Computed values

CHCHCHC* + O* → CCHCHC* + OH* on Rh(100) / r2SCAN+rVV10//rev-vdW-DF2 (remark: the same calculation in rev-vdW-DF2 missed its lab check) / reaction barrier referenced to the separately adsorbed reactants 0.96 eV